Q: What does HSE06 give for monoclinic SnO2 (C2/m)?
A: The mean distance from Sn to its 6 nearest neighbours is 2.074 Å.

Q: What does r2SCAN+rVV10 give for triclinic Cd2SnGeBr8 (P-1)?
A: The mean distance from Sn to its 6 nearest neighbours is 2.957 Å.

Task: estimate the r2SCAN result for Sn4GeSe6 (C2/m).
Answer: mean distance from Sn to its 6 nearest neighbours 2.905 Å and mean distance from Ge to its 6 nearest neighbours 2.833 Å

Task: estimate the r2SCAN result for orthorhombic Ba4ZrSnO8 (Cmmm).
Answer: mean distance from Sn to its 6 nearest neighbours 2.081 Å

Task: estimate the r2SCAN result for orthorhombic SnPtO4 (Fdd2).
Answer: mean distance from Sn to its 6 nearest neighbours 2.049 Å

Q: What does r2SCAN give for Zn4HfSn3O12 (P-1)?
A: The mean distance from Sn to its 6 nearest neighbours is 2.070 Å.

Task: estimate the r2SCAN result for triclinic Sn5Pb3O12 (P1).
Answer: mean distance from Sn to its 6 nearest neighbours 2.425 Å

Task: estimate the r2SCAN result for orthorhombic Ti3SnO8 (C222).
Answer: mean distance from Sn to its 6 nearest neighbours 2.042 Å